Task: estimate the MS-B86bl result for hexagonal close-packed titanium.
Answer: c-axis resistivity–mean free path product 10.06 10⁻¹⁶ Ω m²

Q: What does GGA-PBEsol give for CaZnGe (P63/mmc)?
A: The c-axis resistivity–mean free path product is 107.1 10⁻¹⁶ Ω m².

Q: What does GGA-PBEsol give for LiAuSn (P63/mmc)?
A: The c-axis resistivity–mean free path product is 9.810 10⁻¹⁶ Ω m².

Task: estimate the r²SCAN result for CaVB4 (P6/mmm).
Answer: c-axis resistivity–mean free path product 19.45 10⁻¹⁶ Ω m²